Simulation summary

We ran HSE06 on intermetallic Pt₃Au₂Cu₄ (No. 12) and found that its calculated VBM–CBM gap is 0.0 eV.

We ran HSE06 on Si(As) (next to 2 Ga and 2 In) in In₃GaAs₃Sb (No. 25) (1 in 12) and found that its calculated HOMO-LUMO gap is 0.000 eV.

We ran r²SCAN+D3(BJ)-ATM on Ge(Al) (6-fold site) in intermetallic Ti₆Al₇ (No. 166) (1 in 28) and found that its N(E) within ~0.4 eV of E_F is 0.567 states/eV per atom.

When the intermetallic Zr₃NiCu₂Al₃ (101̄0) surface (No. 189) (16.9 Å film) is calculated with r²SCAN, the average nearest-neighbour interatomic distance is 2.537 angstrom, the slab thickness between the outermost nuclei is 15.51 angstrom and the shortest interatomic distance is 2.466 angstrom.

When Nb substituting for Ta in Ta4CuGa (P4/mcc) (1 in 16) is calculated with SevenNet-0 (machine-learned potential), the energy of substitution is 0.0 eV.

We ran HSE06 on the tantalum vanadium nitride Ta₂VN₃ (No. 187) and found that its N(E) within ~0.4 eV of E_F is 0.042 states/eV per atom.

We ran LDA on MoFe3Si2 (P4/mmm) and found that its N(E) within ~0.4 eV of E_F is 0.653 states/eV per atom.

We ran PBEsol on the AlSiCN (112̄0) surface (No. 156) (6.2 Å film) and found that its IP is 5.2 eV.

We ran PET-MAD-S 1.6 (machine-learned potential) on TlTaSe3 (Pnma) and found that its atomic volume is 26 A^3/atom.

When Zr(Hf) (site 2 of 2) in hafnium arsenide HfAs (No. 160) (1 in 14) is calculated with SOGGA, the N(E) within ~0.4 eV of E_F is 0.272 states/eV per atom.

We ran r²SCAN+SOC on Sn substituting for Ga in PtPdAgGa (P4mm) (1 in 8) (remark: doubtful: it includes the strain energy of another functional's geometry) and found that its energy of substitution is 1.1 eV.

When Ga(Al) (site 1 of 3) in intermetallic TiAl₅ (No. 12) (1 in 30) is calculated with PBEsol, the N(E) within ~0.4 eV of E_F is 0.642 states/eV per atom.